{"formula": "6-atom Nb cluster on the clean buckled-dimer Ge(100)-p(2×2) surface", "case": "energetically best arrangement flat on the substrate", "xc": "r²SCAN+rVV10", "remark": "an atom lies within the surface; the flat form isn't level", "shortest Nb-Nb distance within the cluster [Å]": 2.25, "shortest distance to a surface Ge atom [Å]": 2.57, "net Bader charge on the cluster [e]": 2.97, "net Hirshfeld spin moment on the cluster [μB]": 0.0, "adhesion energy against the free cluster frozen in this shape (positive if bound) [eV]": 16.15}
{"formula": "6-atom niobium cluster supported on β-Si3N4(10-10) bearing 4.5 NH2 and 4.5 NH per square nanometre", "case": "energetically best arrangement flat on the substrate", "xc": "r²SCAN+rVV10", "remark": "may include a change of the surface itself; the flat form isn't level", "shortest Nb-Nb distance within the cluster [Å]": 2.23, "shortest distance to a surface H atom [Å]": 2.07, "net Bader charge on the cluster [e]": 0.47, "net Hirshfeld spin moment on the cluster [μB]": 0.0, "adhesion energy against the free cluster frozen in this shape (positive if bound) [eV]": 4.46}
{"formula": "Nb_n cluster (n = 4) on silylated α-cristobalite SiO2(101) (OSiMe3 coverage 2.4 nm⁻², OH coverage 2.4 nm⁻²)", "case": "most favorable stacked or standing-up configuration", "xc": "r²SCAN+rVV10", "remark": "may include a change of the surface itself; an atom lies within the surface", "shortest Nb-Nb distance within the cluster [Å]": 2.34, "shortest distance to a surface H atom [Å]": 2.15, "net Bader charge on the cluster [e]": 1.45, "net Hirshfeld spin moment on the cluster [μB]": 1.5, "adhesion energy against the free cluster frozen in this shape (positive if bound) [eV]": 2.60}
{"formula": "monolayer MoSe2 with an adsorbed Nb_4 cluster", "case": "most favorable stacked or standing-up configuration", "xc": "r²SCAN+rVV10", "shortest Nb-Nb distance within the cluster [Å]": 2.42, "shortest distance to a surface Se atom [Å]": 2.44, "net Bader charge on the cluster [e]": 1.92, "net Hirshfeld spin moment on the cluster [μB]": 0.3, "adhesion energy against the free cluster frozen in this shape (positive if bound) [eV]": 4.55}
{"formula": "1T-PtSe2-monolayer-supported Nb2 cluster", "case": "energetically best arrangement flat on the substrate", "xc": "r²SCAN+rVV10", "remark": "the program warned about an electronic state; the flat form isn't level", "shortest Nb-Nb distance within the cluster [Å]": 2.15, "shortest distance to a surface Se atom [Å]": 2.51, "net Bader charge on the cluster [e]": 1.08, "net Hirshfeld spin moment on the cluster [μB]": 1.4, "adhesion energy against the free cluster frozen in this shape (positive if bound) [eV]": 3.36}